With DFT (r2SCAN), we obtain for BaSn2O5 (P2_12_12_1) a magnetic moment of 0.00 μB per atom. Calculations on Sc2InN2 (I4/mmm) with DFT (r2SCAN) yield a ρ_calc of 5.30 g cm⁻³, an E_hull (compound itself excluded from the hull) of 255 meV/atom, a cohesive energy per atom of 5.50 eV atom⁻¹ and an electronic density of states at the Fermi level N(EF) of 0.14 per eV per atom.